First-principles data

With HSE06, we obtain for triclinic Cd3Hg3S4Se2 [P1] (m/n superlattice, m = 2, n = 2) a median optical transition energy of 5.044 eV. Calculations on monoclinic Bi2CaO4 [C2/m] with r²SCAN yield a median optical transition energy of 6.781 eV. Calculations on LaKF4 [P4/mmm] with r²SCAN yield a median optical transition energy of 13.19 eV. Calculations on Zr2HfGeO8 [P-1] (2 + 2 superlattice) with HLE17 yield a median optical transition energy of 8.483 eV. With HSE06, we obtain for Ba2ZnHgO4 [P21/m] (2 + 2 superlattice) a median optical transition energy of 8.722 eV. With r²SCAN, we obtain for rhombohedral cesium cyanide [R3m] a median optical transition energy of 11.38 eV. Calculations on tetragonal gallium phosphate [I-4] with MS0 yield a median optical transition energy of 12.91 eV. With LDA, we obtain for tetragonal germanium disulfide [P42/nmc] a median optical transition energy of 5.275 eV. With TPSS, we obtain for CsLaCdS3 [Cmcm] a median optical transition energy of 5.938 eV. With PBEsol, we obtain for rock-salt magnesium telluride a median optical transition energy of 4.229 eV. Calculations on trigonal Rb6Se5Te [P31m] with LDA yield a median optical transition energy of 5.280 eV. With GW (G0W0@r2SCAN), we obtain for monoclinic lanthanum(III) selenide [P21/m] a median optical transition energy of 5.489 eV. With evGW0@PBEsol, we obtain for CuBSeS [P-4] (2 + 2 superlattice) a median optical transition energy of 5.938 eV. Calculations on cubic perovskite yttrium orthoaluminate with G0W0+BSE yield a median optical transition energy of 8.806 eV. Calculations on montroydite (HgO) [Pnma] with sX-LDA yield a median optical transition energy of 6.539 eV. Calculations on tetragonal scheelite BiVO4 [I41/a] with HSE06 yield a median optical transition energy of 6.963 eV. Calculations on InN [P42/mnm] with evGW@r2SCAN yield a median optical transition energy of 4.073 eV. With r²SCAN, we obtain for MgCdC3 [P2/m] (1 + 1 superlattice) a median optical transition energy of 4.019 eV. Calculations on trigonal K6OSe2 [P-3m1] with HSE06 yield a median optical transition energy of 6.833 eV. Calculations on tetragonal aluminum arsenide [P42/mnm] with r2SCAN+D4 yield a median optical transition energy of 4.907 eV. Calculations on PbS2 [Pnnm] with r2SCANh yield a median optical transition energy of 4.833 eV. Calculations on orthorhombic GaLaSe2 [Pmn21] with HSE06 yield a median optical transition energy of 4.419 eV. Calculations on cubic LAO [Pm-3m] with WC yield a median optical transition energy of 8.686 eV. Calculations on KNaNb2O6 [P4mm] (2 + 2 superlattice) with r2SCAN+rVV10 yield a median optical transition energy of 6.064 eV.